Calculated properties

monoclinic CdHg2ZnTe3S in #6 / vdW-DF3-opt2 (remark: doubtful: it includes the strain energy of another functional's geometry) / formation energy from the elements: -0.28 eV per atom
NbGaF6 in P312, +1.6% biaxial strain in the (0001) plane, other dimensions held / HSE03 / computed Eg (direct): 4.109 eV
1T-VSe2 in P-3m1, +1% uniaxial strain along [0001] / rVV10 / net magnetic moment μ: 0.26 Bohr magnetons per atom
hexagonal hafnium ditelluride in #186 / optPBE-vdW / DOS near EF (about ±0.2 eV): 0.258 states/eV per atom
tetragonal vanadium pentafluoride in #85, under 6 GPa / G0W0+BSE / lowest direct exciton binding energy: 3.572 eV / E_opt (first bright exciton): 4.113 eV / RI at 589 nm (incl. excitons): 1.703
trigonal RbLiZnTe2 in #156 / r²SCAN / direction-averaged hole mass mh (harmonic mean): 0.483 m_0
orthorhombic ordered PbGe0.25Sn0.75 in #35 / LDA (remark: without LO-TO splitting) / ω_max(Γ): 196 1/cm
tetragonal Ti4Ir in #87 / AM05 (remark: doubtful: it includes the strain energy of another functional's geometry) / formation energy from the elements: -0.43 eV per atom
monoclinic Ba2BiNbO6 in #12 / r²SCAN / electron band mass: 0.53 m_0
monoclinic ordered GaTe0.75Se0.25 in #6 / LDA (remark: without LO-TO splitting) / ω_max(Γ): 292 1/cm
hexagonal Ru2Rh in #194 / HSE06 / DOS near EF (about ±0.2 eV): 0.785 states/eV per atom
rhombohedral ordered InAs0.8Sb0.2 in #160 / LAK (remark: doubtful: it includes the strain energy of another functional's geometry) / formation energy from the elements: -0.40 eV per atom
tetragonal ordered Sc0.8Ga0.2N in #87 / r²SCAN / formation energy from the elements: -1.75 eV per atom
Al3NP2 in P3m1 / PET-OMat-S+D3(BJ) (machine-learned potential) / Hill-averaged shear modulus GH: 47.04 GPa / isotropic Young's modulus in the Voigt–Reuss–Hill (VRH) scheme: 122.2 GPa / c11: 158.7 GPa / c12: 59.84 GPa / c13: 63.77 GPa / c33: 230.6 GPa
triclinic Ag2InGaBr4I4 in #1 / PBEsol / formation energy from the elements: -0.69 eV per atom
trigonal YZrSnC in #164 / PBEsol / volume per atom: 19.5 Å^3/atom
tetragonal tricalcium aluminate in #139 / HSE06 / lowest ω_opt(Γ) (< 0 if imaginary): 128.0 1/cm
orthorhombic MgSn2S3 in #71 / r²SCAN / formation energy from the elements: -0.76 eV per atom
rhombohedral La3Au3Bi2SbH3 in #146 / HSE06 / volume per atom: 21.6 Å^3/atom
tetragonal SrAuZn3 in #107 / PET-OMAD-S (machine-learned potential) / bulk modulus: 61 GPa
orthorhombic ordered W0.5Mo0.5Ru in #47 / r²SCAN / DOS near EF (about ±0.2 eV): 0.997 states/eV per atom / mean Fermi speed: 5.130 10⁵ m/s / isotropically averaged Drude plasma energy: 8.697 eV / direction-averaged ρλ: 4.506 10⁻¹⁶ Ω m²
trigonal MgCd3Zn2Se6 in #156 / SCAN (remark: doubtful: it includes the strain energy of another functional's geometry) / formation energy from the elements: -0.82 eV per atom
orthorhombic LiTlCl2 in #63, biaxial ε∥ = +1.5%, (010) plane / CHGNet 0.3.0 (machine-learned potential) / volume per atom: 27.2 Å^3/atom
rhombohedral SrIrCuZn in #160 / r2SCAN+D3(BJ)-ATM / volume per atom: 20.9 Å^3/atom